FeAuF6 (space group R-3) / vdW-DF-C09 (remark: doubtful: it includes the strain energy of another functional's geometry) / formation energy from the elements: -1.59 eV per atom
TaNb$_3$C$_2$Sb$_2$ (space group P3m1) / PBEsol / compression modulus: 192 GPa
BaNi2Ge2O7 (space group I4/mmm) / MS0 (remark: not the ground state) / largest local magnetic moment (spin contribution): 1.704 Bohr magnetons
ZnPtPd$_2$ (space group P4/mmm) / PBEsol (remark: without LO-TO splitting) / ω$_{max}$(Γ): 227 cm^-1
MgZnGeSe$_3$S (space group P1) / r2SCAN / atomic volume: 24.3 Å^3/atom
Al$_6$PAs$_3$Sb$_2$ (space group P3m1) / PBEsol / formation energy from the elements: -0.30 eV per atom
Cu2InAlS2Se2 (space group C2) / r2SCAN / atomic volume: 21.3 Å^3/atom
TaPd2Al (space group Cmmm) / r2SCAN / DOS within ~0.4 eV of E$_F$: 0.571 states/eV per atom / maximum phonon frequency at Γ (simulation cell): 327.8 cm^-1